1. Ag$_{8}$Cu, (001) film, approximately 11 Å thick, {311} in cubic notation: MS-B86bl density of states within about 0.2 eV of the Fermi energy 0.290 states/eV per atom
2. tetragonal CaCu$_{4}$Zn$_{2}$ [I4/mmm]: r2SCAN+D4 density of states within about 0.2 eV of the Fermi energy 0.335 states/eV per atom
3. trigonal Co$_{3}$PtNi$_{2}$ [P3m1]: r²SCAN density of states within about 0.2 eV of the Fermi energy 0.904 states/eV per atom, electron spin polarization in an energy window around E$_{F}$ -68.86 %, largest single-site spin moment (m$_{max}$) 2.035 μ_B
4. Sc5GeS4 [I4/m]: WC density of states within about 0.2 eV of the Fermi energy 0.454 states/eV per atom
5. monoclinic Co$_{3}$Ni$_{8}$ [C2/m], (100) slab, 11.3 Å slab: LDA (VWN) density of states within about 0.2 eV of the Fermi energy 1.366 states/eV per atom, electron spin polarization in an energy window around E$_{F}$ -70.83 %, largest single-site spin moment (m$_{max}$) 1.812 μ_B
6. MoO$_{2}$, (111) film, about 8 Å thick, with selenium in place of the outermost oxygen: r²SCAN density of states within about 0.2 eV of the Fermi energy 0.530 states/eV per atom, electron spin polarization in an energy window around E$_{F}$ 1.09 %, largest single-site spin moment (m$_{max}$) 1.742 μ_B
7. YTi2Ga2 [I4/mmm], (100) surface, 4.0 Å film: r²SCAN density of states within about 0.2 eV of the Fermi energy 0.712 states/eV per atom, electron spin polarization in an energy window around E$_{F}$ 30.50 %, largest single-site spin moment (m$_{max}$) 1.117 μ_B
8. orthorhombic Nb$_{2}$Pt$_{3}$ [Immm]: r2SCAN+SOC density of states within about 0.2 eV of the Fermi energy 0.567 states/eV per atom
9. tetragonal CaCo$_{2}$SiP [I4mm], (100) slab, 5.7 Å slab: r²SCAN density of states within about 0.2 eV of the Fermi energy 0.619 states/eV per atom
10. orthorhombic BaCoSi$_{2}$ [Pmmn], (100) slab, 9.7 Å slab: HSE06 density of states within about 0.2 eV of the Fermi energy 0.421 states/eV per atom
11. rhombohedral Mn$_{3}$Fe$_{5}$ [R-3m], (11-20) slab, 3.6 Å slab: r²SCAN (remark: not the ground state; doubtful) density of states within about 0.2 eV of the Fermi energy 1.943 states/eV per atom
12. rhombohedral Ba$_{8}$Sr$_{6}$Ir [R-3], (11-20) slab, 11.4 Å slab: GGA-PBEsol density of states within about 0.2 eV of the Fermi energy 1.238 states/eV per atom
13. tetragonal MnSi$_{2}$ [I4/mmm], (001) slab, 11.0 Å slab: BLYP+SOC density of states within about 0.2 eV of the Fermi energy 0.538 states/eV per atom, largest single-site spin moment (m$_{max}$) 0.962 μ_B, largest orbital moment magnitude on any atom 0.001 μ_B
14. Co2Pt2Cu [Imm2], (010) surface, 7.2 Å film: r²SCAN density of states within about 0.2 eV of the Fermi energy 0.688 states/eV per atom, electron spin polarization in an energy window around E$_{F}$ -50.15 %, largest single-site spin moment (m$_{max}$) 2.161 μ_B
15. tetragonal V$_{8}$Cr [I4/mmm]: GGA-PBEsol density of states within about 0.2 eV of the Fermi energy 1.559 states/eV per atom
16. cubic TaCoNiAl [F-43m]: GGA-PBEsol density of states within about 0.2 eV of the Fermi energy 0.981 states/eV per atom, mean magnitude of the group velocity on the Fermi surface 2.226 10⁵ m/s
17. orthorhombic SnGe$_{2}$ [Cmcm], (001) slab, 10.3 Å film with H-terminated surfaces: r2SCAN+SOC density of states within about 0.2 eV of the Fermi energy 0.041 states/eV per atom
18. Ti2NiAu [P4mm]: GGA-PBEsol density of states within about 0.2 eV of the Fermi energy 0.765 states/eV per atom, mean magnitude of the group velocity on the Fermi surface 2.767 10⁵ m/s, VRH shear modulus G 65.55 GPa, Young's modulus (Voigt–Reuss–Hill average) 173.2 GPa, elastic stiffness c11 208.8 GPa, elastic stiffness c12 135.5 GPa
19. orthorhombic Ti$_{3}$Ru [Cmcm], (010) slab, 8.8 Å slab: HSE06 density of states within about 0.2 eV of the Fermi energy 0.588 states/eV per atom
20. Ti3Ru2Au [P4/mmm], (110) surface, 8.6 Å film: GGA-PBEsol density of states within about 0.2 eV of the Fermi energy 0.934 states/eV per atom
21. cubic HfPdAgIn [F-43m], (110) slab, 4.7 Å slab: MGGAC density of states within about 0.2 eV of the Fermi energy 0.651 states/eV per atom
22. trigonal AuIn$_{2}$SnBi [P3m1], (11-20) slab, 9.0 Å slab: GGA-PBEsol (remark: doubtful) density of states within about 0.2 eV of the Fermi energy 0.431 states/eV per atom
23. monoclinic Ta$_{3}$Mo$_{8}$ [C2/m], (001) slab, 11.9 Å slab: SG4 density of states within about 0.2 eV of the Fermi energy 0.783 states/eV per atom
24. tetragonal Sr$_{4}$SnP [P4/mmm]: r²SCAN density of states within about 0.2 eV of the Fermi energy 0.410 states/eV per atom
25. MnFe$_{2}$PdNi$_{2}$, (110) film, thickness ≈ 7 Å, indices referred to the ordered cell, Pt substituted for the outermost Mn: HSE06 density of states within about 0.2 eV of the Fermi energy 0.291 states/eV per atom, electron spin polarization in an energy window around E$_{F}$ -36.04 %, largest single-site spin moment (m$_{max}$) 3.968 μ_B
26. Mg2Sn5 [P4/mbm], (100) surface, 10.4 Å film: LDA (remark: doubtful) density of states within about 0.2 eV of the Fermi energy 0.458 states/eV per atom
27. WRh3Al2 [P4/mmm]: r2SCAN-L density of states within about 0.2 eV of the Fermi energy 0.325 states/eV per atom
28. Ta2Nb2C3 [R-3m], (11-20) surface, 7.8 Å film: HSE06 density of states within about 0.2 eV of the Fermi energy 0.371 states/eV per atom
29. cubic Sc$_{3}$Ga [Pm-3m], (111) slab, 10.0 Å slab: HSE06 density of states within about 0.2 eV of the Fermi energy 0.809 states/eV per atom
30. cubic Mn$_{2}$FeAs [F-43m], (110) slab, 4.0 Å slab: PBEsol+SOC density of states within about 0.2 eV of the Fermi energy 0.911 states/eV per atom, largest single-site spin moment (m$_{max}$) 3.679 μ_B, largest orbital moment magnitude on any atom 0.037 μ_B
31. orthorhombic WReSe$_{4}$ [Pmmn], sheet, 2 layers thick: rVV10 density of states within about 0.2 eV of the Fermi energy 0.439 states/eV per atom
32. monoclinic W$_{4}$Mo$_{3}$ [C2/m]: GGA-PBEsol density of states within about 0.2 eV of the Fermi energy 0.525 states/eV per atom, VRH shear modulus G 145.1 GPa, Young's modulus (Voigt–Reuss–Hill average) 375.8 GPa, ν$_{H}$ 0.295, longitudinal wave velocity of the polycrystalline aggregate 5.649 km s⁻¹, speed of sound (shear waves, polycrystal) 3.048 km s⁻¹